Calculated properties

A (100)-oriented surface of D0a NbNi3 (d_slab = 8.4 Å) was studied in r²SCAN, where its density of states within about 0.2 eV of the Fermi level equals 0.716 states/eV per atom.

Within PBE, fluorite-type CoSi2 is found to have a density of states within about 0.2 eV of the Fermi level of 0.339 states/eV per atom and a mean Fermi velocity of 7.524 10⁵ m/s.

Within rSCAN, a (110)-oriented film of TaC (≈8 Å thick, Ta → W substitution at the outermost Ta sites) is found to have a density of states within about 0.2 eV of the Fermi level of 0.529 states/eV per atom.

Within LDA, Janus PtSSe (space group P3m1) (remark: doubtful) is found to have a density of states within about 0.2 eV of the Fermi level of 0.170 states/eV per atom.

A (110)-oriented surface of tetragonal TiNbRu2 (space group P4/mmm) (d_slab = 4.3 Å) was studied in PBE (remark: doubtful), where its density of states within about 0.2 eV of the Fermi level equals 0.817 states/eV per atom.

Within MS2, MgHg2 (space group I4/mmm) is found to have a density of states within about 0.2 eV of the Fermi level of 0.268 states/eV per atom and a mean Fermi velocity of 10.72 10⁵ m/s.

A (010)-oriented surface of monoclinic LiMg2Sn (space group Cm) (d_slab = 8.3 Å) was studied in LDA, where its density of states within about 0.2 eV of the Fermi level equals 0.219 states/eV per atom.

Within PBE, the (100) surface of AgAl5 (space group C2/m) (21.2 Å film) (remark: doubtful) is found to have a density of states within about 0.2 eV of the Fermi level of 0.380 states/eV per atom.

Within LDA, CrCoCu (space group Imm2) is found to have a density of states within about 0.2 eV of the Fermi level of 0.972 states/eV per atom and a mean Fermi velocity of 2.436 10⁵ m/s.

Within PBE, a (11-20)-oriented surface of rhombohedral CoAl (space group R-3m) (d_slab = 4.1 Å) is found to have a density of states within about 0.2 eV of the Fermi level of 1.173 states/eV per atom, a spin polarisation near the Fermi level of -33.60 % and a largest spin moment on one atom of 1.302 μB.

Within PBEsol, a (10-10)-oriented surface of NiAs-type PtBi (d_slab = 7.6 Å) is found to have a density of states within about 0.2 eV of the Fermi level of 0.753 states/eV per atom.

Within PBEsol, a (100)-oriented surface of tetragonal Co2PtAl (space group I4/mmm) (d_slab = 7.3 Å) is found to have a density of states within about 0.2 eV of the Fermi level of 1.229 states/eV per atom, a spin polarisation near the Fermi level of -63.61 % and a largest spin moment on one atom of 1.460 μB.

Within BLYP, a (111)-oriented surface of cubic NbCd3 (space group Pm-3m) (d_slab = 7.3 Å) is found to have a density of states within about 0.2 eV of the Fermi level of 1.241 states/eV per atom.

Within LDA, Ni2Cu5 (space group C2/m) is found to have a density of states within about 0.2 eV of the Fermi level of 0.516 states/eV per atom.

Measurements on Fe0.5Ni0.5 (alloy, Fm-3m) find an ordered moment of 2.54 μB (single crystal, for Fe, 300 K, disordered, neutron scattering). Within PW91, L10 NiFe is found to have a density of states within about 0.2 eV of the Fermi level of 0.583 states/eV per atom, a mean Fermi velocity of 4.902 10⁵ m/s, a spin polarisation near the Fermi level of -42.63 % and a largest spin moment on one atom of 2.581 μB.

Within r²SCAN, orthorhombic RuB2 (space group Pmmn) is found to have a density of states within about 0.2 eV of the Fermi level of 0.192 states/eV per atom.

A (111) film of Sc (about 8 Å thick) was studied in PBE, where its density of states within about 0.2 eV of the Fermi level equals 2.412 states/eV per atom.

A (100)-oriented surface of tetragonal LuCoMnSi2 (space group I-4m2) (d_slab = 3.9 Å) was studied in PBE, where its density of states within about 0.2 eV of the Fermi level equals 0.790 states/eV per atom, its spin polarisation near the Fermi level equals -20.85 % and its largest spin moment on one atom equals 3.185 μB.

Within PBE, the (110) surface of PtPdCo2 (space group Pmmm) (8.7 Å film) is found to have a density of states within about 0.2 eV of the Fermi level of 1.258 states/eV per atom, a spin polarisation near the Fermi level of -71.97 % and a largest spin moment on one atom of 2.009 μB.

As measured, Co (P63/mmc) has an ordered moment of 1.72 μB (for Co, 0 K, neutron diffraction). hcp Co (space group P63/mmc) was studied in PBEsol, where its density of states within about 0.2 eV of the Fermi level equals 0.852 states/eV per atom, its spin polarisation near the Fermi level equals -62.03 % and its largest spin moment on one atom equals 1.552 μB.

A (0001)-oriented surface of hexagonal Lu (space group P63/mmc) (d_slab = 5.5 Å) was studied in r²SCAN, where its density of states within about 0.2 eV of the Fermi level equals 2.444 states/eV per atom.

A (001)-oriented surface of monoclinic Ni3Bi4 (space group C2/m) (d_slab = 5.5 Å) was studied in LDA, where its density of states within about 0.2 eV of the Fermi level equals 0.587 states/eV per atom.

TiAuCu2 (space group P4/mmm) was studied in PBEsol, where its density of states within about 0.2 eV of the Fermi level equals 0.806 states/eV per atom, its mean Fermi velocity equals 2.574 10⁵ m/s, its spin polarisation near the Fermi level equals 23.78 %, its elastic constant C11 equals 162.5 GPa, its elastic constant C12 equals 167.5 GPa and its elastic constant C13 equals 139.3 GPa.

Within PBEsol, a (100)-oriented surface of tetragonal HfVO4 (space group P-421m) (d_slab = 7.0 Å) (remark: doubtful) is found to have a density of states within about 0.2 eV of the Fermi level of 0.190 states/eV per atom and a largest spin moment on one atom of 1.138 μB.

A (111)-oriented surface of cubic YPb3 (space group Pm-3m) (d_slab = 14.1 Å) was studied in PBE, where its density of states within about 0.2 eV of the Fermi level equals 0.640 states/eV per atom.

Within PBE, a (010)-oriented surface of orthorhombic TiPdSi2 (space group Pmc21) (d_slab = 14.4 Å) is found to have a density of states within about 0.2 eV of the Fermi level of 0.598 states/eV per atom.

A sheet of NbSe2 (space group P63/mmc) (2 layers) was studied in optB88-vdW, where its density of states within about 0.2 eV of the Fermi level equals 0.929 states/eV per atom.

A (110)-oriented surface of CsCl-type NiAl (d_slab = 10.2 Å) was studied in PBE, where its density of states within about 0.2 eV of the Fermi level equals 0.510 states/eV per atom.

Within r²SCAN, a (11-20)-oriented surface of trigonal GeSi4C (space group P3m1) (d_slab = 5.4 Å) is found to have a density of states within about 0.2 eV of the Fermi level of 0.197 states/eV per atom.

A (001)-oriented surface of orthorhombic HfTi2V2N5 (space group Immm) (d_slab = 15.0 Å) was studied in PBE, where its density of states within about 0.2 eV of the Fermi level equals 0.592 states/eV per atom.

The (110) surface of rock-salt YSb (space group Fm-3m) (6.5 Å film) was studied in rev-vdW-DF2, where its density of states within about 0.2 eV of the Fermi level equals 0.435 states/eV per atom.

monoclinic Si5C3 (space group Cm) was studied in PBE+D3(BJ), where its density of states within about 0.2 eV of the Fermi level equals 0.120 states/eV per atom.